Calculations on SnGaCuAg5 (space group Pmm2, No. 25) (at p = 5 GPa) with DFT-PBE yield a density of states within about 0.2 eV of the Fermi level of 0.268 states/eV per atom. With DFT (LDA), we obtain for scandium orthoaluminate (ScAlO3) (space group C2/m, No. 12) (under biaxial strain of +0.75% in the (001) plane) a longest distance from O to its first shell of neighbours of 2.292 Å and a strain normal to the (001) plane of -0.545 %.